Computed values

formula & symmetry & case & theory & substitutional energy [eV] \\
\hline
orthorhombic InCuHfSe$_{3}$ & Cmcm & Pb$_\text{In}$, sublattice concentration 1/6 & SevenNet-l3i5 (machine-learned potential) & 0.03 \\